Simulation summary

CrCo8 (I4/mmm) / PET-OMat-S (machine-learned potential) / C44 151.2 GPa / Poisson's ratio νH in the Hill approximation 0.223 / polycrystalline longitudinal sound velocity 5.800 km/s / S-wave velocity of the polycrystalline material 3.462 km/s / Debye temperature from elastic constants 514.7 K
Hf2TaVCr8 (P-4m2, #115) / MACE-MPA-0 (machine-learned potential) / C44 71.85 GPa / Poisson's ratio νH in the Hill approximation 0.346 / polycrystalline longitudinal sound velocity 5.152 km/s / S-wave velocity of the polycrystalline material 2.502 km/s / Debye temperature from elastic constants 345.6 K
Co4NiPd3 (R-3m, #166) / PET-OMat-S (machine-learned potential) / C44 71.79 GPa / Poisson's ratio νH in the Hill approximation 0.296 / polycrystalline longitudinal sound velocity 5.309 km/s / S-wave velocity of the polycrystalline material 2.860 km/s / Debye temperature from elastic constants 406.9 K
CsNa2AsO4 (I-42m, #121) / MACE-MPA-0+D3(BJ) (machine-learned potential) / C44 20.77 GPa / Poisson's ratio νH in the Hill approximation 0.292 / polycrystalline longitudinal sound velocity 4.381 km/s / S-wave velocity of the polycrystalline material 2.375 km/s / Debye temperature from elastic constants 307.4 K
LiZr3C2 (P6_3/mmc, #194) / PET-OMat-S (machine-learned potential) / C44 9.87 GPa / Poisson's ratio νH in the Hill approximation 0.284
LiIrSi2O6 (R3, #146) / MACE-MPA-0 (machine-learned potential) / C44 48.87 GPa / Poisson's ratio νH in the Hill approximation 0.357 / polycrystalline longitudinal sound velocity 6.414 km/s / S-wave velocity of the polycrystalline material 3.026 km/s / Debye temperature from elastic constants 492.4 K
Zn3PrBi2 (P-3m1) / MACE-MPA-0 (machine-learned potential) / C44 29.36 GPa / Poisson's ratio νH in the Hill approximation 0.331 / polycrystalline longitudinal sound velocity 2.953 km/s / S-wave velocity of the polycrystalline material 1.483 km/s / Debye temperature from elastic constants 171.0 K
Mg7Tl (P-6m2, #187) / MACE-MPA-0 (machine-learned potential) / C44 15.01 GPa / Poisson's ratio νH in the Hill approximation 0.303 / polycrystalline longitudinal sound velocity 4.068 km/s / S-wave velocity of the polycrystalline material 2.162 km/s / Debye temperature from elastic constants 252.4 K
In2TeSe (P-6m2), P-6m2 order with 0% unlike pairs / PET-MAD-S 1.6+D3(BJ) (machine-learned potential) / C44 10.74 GPa / highest Gamma-point phonon wavenumber of the calculated cell 219.8 cm⁻¹ / ΔE relative to the P-6m2 ordered structure (33% unlike pairs) 2.712 meV per atom / Poisson's ratio νH in the Hill approximation 0.263
Ni2CuIn2 (P3m1, #156) / MACE-MPA-0 (machine-learned potential) / C44 32.70 GPa / Poisson's ratio νH in the Hill approximation 0.332 / polycrystalline longitudinal sound velocity 4.237 km/s / S-wave velocity of the polycrystalline material 2.123 km/s / Debye temperature from elastic constants 278.5 K
CrPt4Ni3 (I4/mmm) / r2SCAN meta-GGA (remark: doubtful) / C44 128.7 GPa / orbital moment m_orb of the most strongly magnetic element 0.013 μ_B / Poisson's ratio νH in the Hill approximation 0.298 / polycrystalline longitudinal sound velocity 4.808 km/s / S-wave velocity of the polycrystalline material 2.577 km/s / Debye temperature from elastic constants 360.8 K
In6NP4As (P3m1, #156) / MACE-MPA-0 (machine-learned potential) / C44 24.04 GPa / Poisson's ratio νH in the Hill approximation 0.322 / empirical-model Hv 3.968 GPa / polycrystalline longitudinal sound velocity 4.486 km/s / S-wave velocity of the polycrystalline material 2.301 km/s / Debye temperature from elastic constants 261.9 K
Ba2MnGa2O6 (R-3m) / SevenNet-l3i5 (machine-learned potential) / C44 0.43 GPa / Poisson's ratio νH in the Hill approximation 0.396
YRh2GaPb (P4/nmm, #129) / MACE-MPA-0 (machine-learned potential) / C44 23.05 GPa / Poisson's ratio νH in the Hill approximation 0.414 / polycrystalline longitudinal sound velocity 3.668 km/s / S-wave velocity of the polycrystalline material 1.407 km/s / Debye temperature from elastic constants 173.7 K
Ru3RhNiAl5 (P4mm) / SevenNet-l3i5 (machine-learned potential) / C44 40.05 GPa / Poisson's ratio νH in the Hill approximation 0.373 / polycrystalline longitudinal sound velocity 5.918 km/s / S-wave velocity of the polycrystalline material 2.661 km/s / Debye temperature from elastic constants 376.5 K
PtPdCd4 (P4/mmm, #123) / PET-OMat-S (machine-learned potential) / C44 9.76 GPa / Poisson's ratio νH in the Hill approximation 0.437 / polycrystalline longitudinal sound velocity 3.026 km/s / S-wave velocity of the polycrystalline material 1.012 km/s / Debye temperature from elastic constants 121.5 K